Formula, System, Method, Remark, Result
H on O's site in a stack of orthorhombic Hf0.5Zr0.5O2 between W(001) electrodes with 6.0 more O per nm², "1.2 Å from the electrode's outer plane at interface 1, at a site bonded to 1 W + 2 Zr, 7.5×10¹³ per cm²", LAK, one site in one model; the defect moves or rebonds away from this site; includes another atom's leaving its site, "Bader charge transfer from defect to electrode, in electrons gained by the electrode 0.44; charge state of the H atom by Bader charge partitioning -0.56 e"
amorphous Si3N4 with 4.3 NH2 and 4.3 NH per nm², "reaction N-H* + Ru(EtCp)(NC4H4) → N-Ru(EtCp)* + pyrrole (Ru(EtCp)(NC4H4) = (ethylcyclopentadienyl)(pyrrolyl)ruthenium) at a full inhibitor layer of acetylacetone (enol) (bound by Hacac + NH2* → C5H7O2* + NH3; 3.4 per nm²), less one molecule per cell,, 1.16 nm² cell", optB88-vdW//r2SCAN+rVV10, not checked against measurements; its edge-sharing tetrahedra may be unusually reactive; one patch of a glass that a learned potential made; the slab has a lower form, "TS energy relative to separated reactants 1.31 eV; energy barrier with respect to the adsorbed state 2.39 eV; TS energy on the inhibited surface relative to that on the uninhibited surface, each at its best site 1.27 eV; energy of the adsorbed products relative to the separated reactants 0.84 eV; ΔE, separated reactants → separated products 1.68 eV"
rutile magnesium difluoride, S dopant on a F site, r2SCAN with HSE06 band edges, a further charge may be stable; this method missed its lab check, minimum stable charge state -1 e
pristine m-HfO2(-111), "ordered monolayer of the amine C12H27N (R-NH2 → RNH2*, R = dodecyl), 4.58 molecules/nm², 2 per cell", optB88-vdW on rev-vdW-DF2 geometries, this kind of calculation missed its lab check; such changes were mostly too negative, WF shift vs. uncoated substrate (flat-band vacuum-level step) -2.73 eV
a-InGaZnO (In:Ga:Zn = 2:3:1), "Ga atom (with a share of the trapped electrons; neighbours O at 1.90, 1.93 and 1.98 Å; nearest metal Ga at 2.40 Å; 2.52 Å from the defect) at interstitial H (charge -1; as a hydroxyl; nearest metals Zn at 2.5 Å, Ga at 2.5 Å, Ga at 2.6 Å, Ga at 2.8 Å and Ga at 3.2 Å)", r2SCAN, "a learned potential made the glass; metals trap two of the electrons, and in HSE06 such forms are almost never as stable as charge +1", defect-induced increase in the s-electron population of the atom's sphere 0.09
COOH adsorbed on ethylbenzene-precovered Ru(0001) (1.3 PhEt/nm²), "1.59 nm² cell, PhEt: ethylbenzene", RPBE//rev-vdW-DF2, the same calculation in rev-vdW-DF2 missed its lab check on clean surfaces, formation energy w.r.t. H2O(g) + CH4(g) + H2(g) 1.74 eV
Pca2₁ HfO2 with 6.25% Sn on the cation sites, "(111) film, -2% biaxial strain, one Hf30Sn2O64 SQS", r2SCAN+rVV10, -, average Born effective charge of Sn 4.57 e; average Born effective charge of Hf 5.20 e; average Born effective charge of O -2.58 e
single gas-phase pair of neutral Rb and Rh atoms, "lowest-energy state found, with respect to the isolated atoms", scalar-relativistic ωB97M-V, not checked against measurements, two-body interaction energy at 1.3 Å separation 45.22 eV; two-body interaction energy at 1.4 Å separation 27.98 eV; two-body interaction energy at 1.5 Å separation 16.89 eV; two-body interaction energy at 1.6 Å separation 9.774 eV; two-body interaction energy at 1.8 Å separation 2.490 eV; two-body interaction energy at 2 Å separation -0.081 eV
wet-etch step in which HF in water breaks the Si-O bond of the SiO2 cluster model SiF3-OSiH3, "explicit solvation by 3 further H2O, 1 mol dm⁻³ etchant, by an associative mechanism", ωB97M-V/C-PCM//B3LYP-D4, "this method missed its lab check; in ωB97M-V/SMD it lies below a neighboring minimum, so is no barrier from that side", ΔG‡ for H transfer via TS3 measured from the separated reactants at 25 °C 18.3 kJ mol⁻¹
adsorbed CO on the Si-terminated (111) surface of C54-phase TiSi2 at a preadsorbed Si coverage of 13.2 atoms nm⁻², lateral cell area: 1.36 nm², rev-vdW-DF2, the surface itself rearranges; the search may have missed a lower arrangement of the layer, net Bader charge of the adsorbate -2.45 e; adsorption-induced work function change -0.02 eV; upper end of the adsorbate's harmonic vibrational spectrum 1006 cm^-1
bare TiN(100) versus amorphous Si3N4 with 4.3 NH2 and 4.3 NH per nm², "initial uptake of tricarbonyl(2,3-dimethylbutadiene)ruthenium after the inhibitor bis(dimethylamino)dimethylsilane (100 Pa; a full layer wherever it stays), precursor at 10 Pa", transition-state theory on r2SCAN+rVV10 (no better than guessing on published processes), "this method missed its lab check on sticking probabilities; first steps on ideal surfaces, not a film's selectivity; one patch of a glass that a learned potential made; the slab has a lower form; this approach missed its lab check on selectivity; uptake on TiN(100) is rough", "orders of magnitude in uptake-rate ratio, TiN(100) over Si3N4, at 150 °C -3.5; orders of magnitude in uptake-rate ratio, TiN(100) over Si3N4, at 250 °C -3.4; orders of magnitude in uptake-rate ratio, TiN(100) over Si3N4, at 350 °C 12.9"
N_O in low-density a-InGaZnO4 (5.24 g/cm³), "where the host O had bonds of 2.00 Å to Zn and 2.04 and 2.05 Å to In, Fermi level at the bottom of the conduction band, with respect to 1/2 N2 and 1/2 O2", r2SCAN, "a learned potential made the glass; not checked against measurements, and a related check on crystals missed; a single hole may be bound too weakly; one site in one model", E_f (q = 0) 4.42 eV
dissociative attachment process e + TaOI → O⁻ + TaI in the gas phase, -, CCSD(T)//ωB97X-D3(BJ), not checked against measurements; a ground state's spin is unsure, 0 K thermochemical limit for the reaction 7.02 eV
amorphous Ga2O3 (a-Ga2O3), "O atom (neighbours Ga at 1.83 Å (which has 4 O), Ga at 1.84 Å (4 O), Ga at 1.90 Å (3 O); 2.99 Å from the defect) at an O vacancy holding one H (charge 0; as H on metal; the missing O was bonded to 4 Ga; nearest metals Ga at 1.6 Å, Ga at 2.0 Å, Ga at 2.2 Å, Ga at 2.2 Å and Ga at 3.3 Å)", LAK on r2SCAN geometries, a learned potential made the glass; it may ionize in a larger cell; this form is never the stable one in HSE06, l = 0 component of the spin population in the atom's PAW augmentation sphere 0.011 electrons; on-site p spin magnetisation within the PAW radius 0.045 electrons
migration of O atoms along the symmetric Σ7 [-111] tilt grain boundary on the (321) plane in fcc Rh, -, RPBE, the same calculation in r2SCAN missed its lab check, "[-111] diffusion activation energy, migration plus any defect formation 0.40 eV; [1-45] diffusion activation energy, migration plus any defect formation 0.79 eV; activation energy in the easiest direction minus the bulk value -0.93 eV; activation energy of the triple product sδD_gb minus that of bulk diffusion (easiest direction) -1.87 eV"
bixbyite diindium trioxide, "complex of interstitial F and a Ge dopant on an In site, charge +1, spin 1/2, on the In site with 6 O at a mean 2.18 Å, about C1 symmetry, nucleus: In with 6 O at 2.12 to 2.28 Å, 3.55 Å from the atom with the most spin", HSE06, "a lower, rearranged state exists; the isotropic part lacks core polarization", indium-115 isotropic HFC constant -14.4 MHz; anisotropic ¹¹⁵In hyperfine interaction constant b (A∥ = a + 2b) -0.59 MHz